Calculated properties

Compound	Symmetry	Theory	vt (polycrystal) [km/s]	Debye temperature from elastic constants [K]
scandium phosphate	Cmmm, No. 65	PBEsol	5.588	873.0
Sc6BCSn2	Fm-3m, No. 225	LDA	4.185	522.9
HgGaAlTeS2Se	P1	SevenNet-l3i5+D3(BJ) (machine-learned potential)	1.734	196.2
NiPtRu2	Cmmm, No. 65	HSE06	3.268	459.5
ScYLa2O6	P-6m2, No. 187	vdW-DF3-opt2	2.864	355.8
LuInTa2O8	Cm	PBEsol	2.469	340.4
Sc4Lu	I4/mmm, No. 139	r²SCAN	2.003	226.2
Bi3Sr6IBr2	C2/m, No. 12	PET-OMat-S (machine-learned potential)	1.474	142.6
SnZnCs2	Cmcm, No. 63	PBEsol	1.033	99.46
Al2In3P5	I-4m2, No. 119	PBEsol	3.050	354.7
GaAl3Pt4Ge4	P-43m, No. 215	PET-MAD-S 1.6 (machine-learned potential)	1.594	207.4
NiCoLaP2	I-4m2, No. 119	PBEsol	2.590	346.7
Ga6PtRhLa2	Amm2, No. 38	PET-OMAD-S (machine-learned potential)	1.760	219.9
Ca2SrSSe2	Immm, No. 71	HSE06	3.032	334.5
zinc metatitanate	Cmc2_1, No. 36	PBEsol	3.525	537.6
AuRb3Br2	Immm, No. 71	PBEsol	1.224	118.5